Calculated properties

Compound; System; Theory; Remark; log10(equilibrium coverage) of the molecularly adsorbed species at 400 °C, as a fraction of sites and with reactions neglected
a-SiO₂ (4.1 OH/nm²); "MoO2Cl2 adsorbed on a full inhibitor layer of tris(dimethylamino)(methyl)silane (bound by SiMe(NMe2)3 + H* → SiC5H15N2* + C2H7N; 1.4 per nm²), surface cell area 1.45 nm², p = 10 Pa"; transition-state theory on HSE06-D3(BJ)//r2SCAN+rVV10; "not checked against measurements; one patch of a glass that a learned potential made; the slab has a lower form; with estimated vibrations"; -9.0